diamond cubic Si, Pt substitutional complexed with interstitial F, net spin 1 μB at charge 0 and 0 μB at charge -1, in a metastable form at charge 0 / HSE06 + one-dimensional multiphonon theory (remark: from an extrapolated curve; other routes probably dominate; such values missed their lab check badly, and real capture can be far faster) / direct multiphonon capture cross-section at 150 K (hole capture at charge -1): 4.2e-20 cm² / direct multiphonon capture cross-section at 450 K (hole capture at charge -1): 6.8e-17 cm² / direct multiphonon capture coefficient at 300 K (hole capture at charge -1): 7.4e-11 cm³/s / activation energy of the capture cross-section near 300 K (hole capture at charge -1): 0.18 eV
elementary step MoOCl4* → MoOCl3* + Cl* on the Cl-precovered (7.4 per nm²) Si-terminated Mo3Si(110) surface, 1.35 nm² cell / harmonic transition-state theory on rev-vdW-DF2 (remark: this method missed its lab check on clean surfaces' barriers; the layer rearranges into a higher form than its reference, and a lower one may exist; any barrier to entering the layer is left out; only an estimate, as no saddle converged; may be too fast, as any rise to the separated fragments isn't counted) / log10 of the reaction probability per collision from the gas (300 °C, if the layer doesn't block it): -7.7